Crystal; Space group; Theory; Modulus of rigidity (G) [GPa]; Modulus of elasticity [GPa]
hexagonal Mg2InB2; P63/mmc, no. 194; DFT-r2SCAN; 56.7; 141